DFT results

At the DD-PBE0 on HSE06 geometries level, Ti on Ga's site next to interstitial H in beta-Ga2O3 (space group C2/m) (charge +1, spin 1/2, on the Ga site with 6 O at a mean 2.00 Å, about C1 symmetry, nucleus: Ga with 4 O at 1.83 to 1.86 Å, 3.33 Å from the atom with the most spin) (remark: rough, as it's sensitive to the k-mesh; the isotropic part lacks core polarization) shows a ⁶⁹Ga isotropic hyperfine coupling of 38.8 MHz and a b(⁶⁹Ga) (axial hf term, A∥ = a + 2b) of 1.48 MHz.

According to r2SCAN meta-GGA, a vacancy on an O site with F incorporated, near the interface of Al<sub>2</sub>O<sub>3</sub> on GaAs(001) with Ga termination (0.1 Å into the amorphous Al2O3 from interface 1, the upper cation-terminated (001) face of GaAs against Al2O3) (remark: one site in one model; not checked against measurements) has an E<sub>b</sub>(F) at constant q = -1 (vs. free F atom, E<sub>b</sub> > 0 means bound) of 6.26 eV.

According to r²SCAN+rVV10, the reaction Si-CH3 + H2S → Si-SH + CH4 of one molecule with one Si-CH3 bond in organosilicate glass (SiCOH) with one methyl group to each Si (modelled as Si22C22O33H66) (at one 1.85 Å bond picked for a low product, with the attacked Si bonded to 2 O and 2 C, and the leaving C to 3 H and 1 Si at angles of 111°, 111° and 112° to the bond, at the transition state) (remark: the glass is a bond-switching model) has an imaginary frequency ω<sub>i</sub> of the unstable mode in an otherwise rigid glass of 864 1/cm, a Si···C separation of the attacked centre and the leaving atom of 2.21 Å, a distance between the attacked Si and the S of the molecule of 2.85 Å, a S(molecule)–H(transferred) distance of 1.79 Å and a separation between the departing carbon and the hydrogen being transferred of 1.31 Å.

At the PBE0-D3(BJ)//ωB97X-D3(BJ) level, the product complex of the gas-phase protolysis Sc(Me-amd)3 + HI → Sc(Me-amd)2I + HMe-amd (singlet; HMe-amd: N,N'-dimethylacetamidine, Me-amd: N,N'-dimethylacetamidinate) (remark: not checked against measurements) shows a H − H(separated reactants) at 298 K of -157.8 kJ/mol.

At the HSE06 on r²SCAN+rVV10 geometries level, a free-standing ZrO<sub>2</sub> slab (parent phase: polar orthorhombic Pca21, orientation: (101), cation layers: 8) (bulk P ∥ c, 1 × [substitutional N_O on the +P face, H⁺(ads) on the −P face] per 37 Å² cell) (remark: not checked against measurements; the bare film is only metastable) shows a reaction energy ΔE<sub>r</sub> of the bare film with NH<sub>3</sub>, releasing H<sub>2</sub>O, per pair of charges placed on the faces (negative if exothermic) of -0.015 eV.

According to rev-vdW-DF2, the band of the twist of CH2 bonded to two C (mixed with the twist of CH2 bonded to C and Si; one mode per cell) at the reacting site after the step O-H* + Si(nPr)Cl3 → O-Si(nPr)Cl2* + HCl on hydroxylated monoclinic HfO2(-111), with 2.3 terminal OH and 2.3 bridging OH per nm² (1.3 nm² cell) (remark: not checked against measurements; the product may have lower forms) has a per-cell infrared absorption intensity for light polarized normal to the surface of 0.1 km/mol.

According to HSE06 hybrid DFT, a nearest-neighbor F<sub>O</sub>–Hf<sub>Si</sub> pair in alpha-quartz silicon dioxide (space group P3<sub>2</sub>21) (charge 0, spin 1/2, about C1 symmetry, nucleus: O with 2 Si at 1.61 to 1.62 Å, 1.61 Å from the atom with the most spin) (remark: this charge is never the stable one) has a ¹⁷O HFC principal value A<sub>ii</sub> (lowest in magnitude) of -22.5 MHz, a ¹⁷O principal hyperfine coupling constant (middle by magnitude) of -22.8 MHz, a largest-magnitude principal value of the ¹⁷O hyperfine tensor of -38.0 MHz and a core spin-polarisation contribution to A<sub>iso</sub>(¹⁷O) of 3.39 MHz.

According to r²SCAN+rVV10, elemental phosphorus (P) (space group Cmce) (black phosphorus structure, a < c < b, uniaxial tension along [010], other stresses relaxed) (remark: past the first instability in r2SCAN+rVV10) has a dilatation at 7.5% applied strain in tension of 8.1 %, a dilatation at 10% applied strain in tension of 10.8 %, a dilatation at 12.5% applied strain in tension of 13.5 % and a dilatation at 15% applied strain in tension of 16.2 %.